First-principles data

r²SCAN+rVV10 run on Rb2Pt2Cd (R-3m) finished: CIE L* = 69, color coordinate a* = 0.00, CIELAB b* = 14, colour coordinate C* (CIELAB) = 14